compound & space group & method & remark & result \\
\hline
zb-AlN layer (thickness d = 20 µm, doping N = 4 × 10¹⁵ cm⁻³) & - & VASP (mBJ) & an upper limit & decimal logarithm of the current density due to tunnelling at breakdown -20 A/cm² \\
Ba$_{3}$ZrO$_{5}$ & P4/mmm & GGA-PBE & - & magnetic moment per atom 0.00 μB/atom \\
C_B(0,0)–C_N(1,1)–O_N(2,0)–Be_B(2,1) defect complex in hBN & - & ΔSCF with r2SCAN & - & T$_{1}$ energy above the ground state 1.16 eV \\
(0001) PbTi$_{2}$SnO$_{6}$ surface & R3 & r2SCAN+rVV10 & - & surface energy 0.23 J m-2 \\
(11$\bar{2}$0) beta-Ti$_{6}$Sn$_{5}$ surface & - & r2SCAN+rVV10 & - & surface energy 1.59 J m-2 \\
GaP grown in a hydrogen ambient (10^−3.5 bar, 850 °C, anion share 0.5) with Be at a doping level of 10^18.35 cm⁻³ and given a post-growth anneal at 350 °C & - & HSE (33% exact exchange) defect energies in mass action & - & log₁₀ of the hole density in cm⁻³ 18.25; log10(compensating charge concentration [cm^-3]) 14.75; supersaturation in energy terms -0.295 eV \\
Li9Rh11Ga24 & C2/m & r²SCAN & - & volume per atom 13.7 Å³ per atom \\
TmScS$_{3}$ & R$\bar{3}$ & HSE & 4f levels left out & calculated E$_{g}$ 2.90 eV \\